Within r2SCAN+rVV10 with HSE06 band edges, P63/mmc MoS2(0001) on Pm-3m SrTiO3(100) is found to have an Ev(MoS2) - Ev(SrTiO3) of 1.15 eV and an Ec(MoS2) - Ec(SrTiO3) of -0.739 eV. trigonal BaMg2As2(10-11) on a trigonal Se(10-10) substrate was studied in r2SCAN+rVV10 with HSE06 band edges, where its Ev(BaMg2As2) - Ev(Se) equals 0.673 eV and its Ec(BaMg2As2) - Ec(Se) equals 0.671 eV. Pmc21 ScAlN2(110) [wurtzite (10-10)] on Pna21 BeSiN2(010) was studied in r2SCAN+rVV10 with HSE06 band edges, where its Ev(ScAlN2) - Ev(BeSiN2) equals 1.27 eV and its Ec(ScAlN2) - Ec(BeSiN2) equals -1.02 eV. Within r2SCAN+rVV10 with HSE06 band edges, rhombohedral Ba2NF(10-14) on a tetragonal InGaAs2(100) [zincblende (110)] substrate is found to have an Ev(Ba2NF) - Ev(InGaAs2) of -0.534 eV and an Ec(Ba2NF) - Ec(InGaAs2) of 0.746 eV. Within r2SCAN+rVV10 with HSE06 band edges, Cmc21 Si2N2O(110) on Fm-3m BaS(100) is found to have an Ev(Si2N2O) - Ev(BaS) of -1.52 eV and an Ec(Si2N2O) - Ec(BaS) of 2.07 eV. Within r2SCAN+rVV10 with HSE06 band edges, monoclinic PbTi3O7(001) on a cubic BAs(111)A substrate, lattice match 2 is found to have an Ev(PbTi3O7) - Ev(BAs) of -2.05 eV and an Ec(PbTi3O7) - Ec(BAs) of -0.513 eV. Within r2SCAN+rVV10 with HSE06 band edges, cubic CdTe(100) on a tetragonal LaOBr(001) substrate is found to have an Ev(CdTe) - Ev(LaOBr) of 2.78 eV and an Ec(CdTe) - Ec(LaOBr) of -0.951 eV. Within r2SCAN+rVV10 with HSE06 band edges, F-43m TiNiSn(110) on I-42d CuInSe2(110) is found to have an Ev(TiNiSn) - Ev(CuInSe2) of 0.488 eV and an Ec(TiNiSn) - Ec(CuInSe2) of 0.341 eV. trigonal CaCd2P2(0001) on a cubic InP(111)B substrate was studied in r2SCAN+rVV10 with HSE06 band edges, where its Ev(CaCd2P2) - Ev(InP) equals 0.829 eV and its Ec(CaCd2P2) - Ec(InP) equals 1.07 eV. R-3m RbSmS2(10-14) on P63/m PrBr3(10-10) was studied in r2SCAN+rVV10 with HSE06 band edges (remark: 4f levels left out), where its Ev(RbSmS2) - Ev(PrBr3) equals 1.22 eV and its Ec(RbSmS2) - Ec(PrBr3) equals -3.2e-05 eV. Within r2SCAN+rVV10 with HSE06 band edges, hexagonal SrCuAs(10-10) on a tetragonal BaO2(001) substrate is found to have an Ev(SrCuAs) - Ev(BaO2) of 2.84 eV and an Ec(SrCuAs) - Ec(BaO2) of -0.489 eV. cubic K2SiF6(111) on a hexagonal MoS2(0001) substrate was studied in r2SCAN+rVV10 with HSE06 band edges, where its Ev(K2SiF6) - Ev(MoS2) equals -3.97 eV and its Ec(K2SiF6) - Ec(MoS2) equals 4.78 eV.